Calculated properties

## Mn diffusion along the Σ3(111)[1-10] symmetric tilt GB in bcc Mo
PBEsol results
remark: the same calculation in r2SCAN missed its lab check
E<sub>seg</sub> relative to the most stable bulk Mo site (negative = bound): -1.13 eV

## Ru diffusion along the coincident-site Mo(110)/TiN(111) heterointerface (Ti-terminated TiN), surface cell ratio 14:13, misorientation 0.8°, ε1 = 0.2% and ε2 = -2.7% in TiN
RPBE results
remark: the same calculation in r2SCAN missed its lab check; an idealized interface
E<sub>seg</sub> relative to the most stable bulk Mo site (negative = bound): -0.59 eV

## C diffusion along the coincidence interface of Mo(110) with two sheets of graphene, commensurate 16:22 surface cells, θ = 6.2°, ε(graphene) = -0.1%, -2.6%
rev-vdW-DF2 results
remark: the same calculation in r2SCAN missed its lab check; an idealized interface; some host atoms leave their sites in the lowest form
E<sub>seg</sub> relative to the most stable bulk Mo site (negative = bound): -1.75 eV

## Ti diffusion along the coincident-site Mo(110)/TaN(0001) heterointerface (Ta-terminated, WC-type TaN), surface cell ratio 15:14, misorientation 0.4°, ε1 = 1.4% and ε2 = -0.7% in TaN
r2SCAN results
remark: this method missed its lab check; an idealized interface
E<sub>seg</sub> relative to the most stable bulk Mo site (negative = bound): 0.12 eV

## C diffusion along the coincidence interface of Mo(110) with Ru(0001), CSL-type match of 15:16 surface cells, in-plane rotation 24.7°, Ru strain 3% and 0.9%
r2SCAN results
remark: this method missed its lab check; an idealized interface
E<sub>seg</sub> relative to the most stable bulk Mo site (negative = bound): -1.24 eV